Simulation summary

The neutral V<sub>Nb</sub> defect (site 1 of 2) in MoNb<sub>3</sub>N<sub>4</sub> [P-6m2] (supercell of 32 atoms) was studied in r2SCAN meta-GGA, where its density of states within about 0.4 eV of the Fermi level equals 0.413 states/eV per atom.
Within MS0, BiY<sub>6</sub>Sb<sub>2</sub>O<sub>6</sub> [Fmmm] (remark: doubtful: it includes the strain energy of another functional's geometry) is found to have an energy of mixing from Y2BiO2 and Y2SbO2 in the I4/mmm structure of 0.583 meV/atom.
Within r2SCAN meta-GGA, Mo substituting for Ru in B2 VRu [Pm-3m] (1 in 16) is found to have a density of states within about 0.4 eV of the Fermi level of 1.307 states/eV per atom.
Within r2SCAN meta-GGA, the Ga<sub>In</sub> defect in InNi<sub>4</sub>Pd [F-43m] (1 in every 4 substituted) is found to have a substitution energy of 0.24 eV.
Within AM05, Cu2SnS3 [Cmc21] (remark: doubtful: the gap is so narrow that the bands may be crossed or inverted) is found to have a computed smallest direct gap of 0.029 eV.
Within HSE12s, Y2GeCl2 [R-3m] is found to have a computed smallest direct gap of 1.006 eV and a hole mass (harmonic mean over directions) of 0.517 m_e.
Within r2SCAN meta-GGA, the (110) surface of Heusler Ni2MnSn [Fm-3m] (4.2 Å film) (remark: doubtful) is found to have a work function of 4.43 eV.
Pt<sub>2</sub>B [P6<sub>3</sub>/mmc] was studied in DFT (PBEsol), where its lattice constant a equals 2.898 Å, its lattice constant c equals 10.35 Å, its density equals 17.69 g/cm³, its mean distance to the nearest neighbour equals 2.177 Å and its shortest distance between two atoms equals 2.177 Å.
The neutral V<sub>Ta</sub> defect (3-fold site) in Al<sub>2</sub>Mo<sub>3</sub>Ta<sub>3</sub>C<sub>4</sub> [P-3m1] (supercell of 48 atoms) was studied in r²SCAN+SOC (remark: doubtful: the cells may differ in a second way, such as a distortion that only some of them made, so their differences needn't come from the stated change), where its density of states within about 0.4 eV of the Fermi level equals 0.417 states/eV per atom.
The Cd<sub>Mg</sub> defect (site 1 of 4) in AlIn<sub>2</sub>Mg<sub>9</sub> [P4/mmm] (1 in every 36 substituted) was studied in r2SCAN meta-GGA, where its lattice constant a equals 4.441 Å, its lattice constant c equals 13.19 Å, its mean distance from the doped site to its 12 nearest neighbours equals 3.084 Å and its change in volume per atom equals -0.204 %.
Within DFT (PBEsol), the (001) surface of WRh2 [I41/amd] (5.7 Å film) is found to have a surface energy of 3.66 J/m2.
The Ga<sub>Hg</sub> defect in HgCd<sub>5</sub>SeTe<sub>5</sub> [P3m1] (1 in every 4 substituted) was studied in DFT-LDA (remark: doubtful: the moment doesn't fit the electron count, so bands are partly filled on this k-mesh), where its net spin moment of the cell equals 0.553 μB and its largest spin moment on one atom equals 0.133 μB.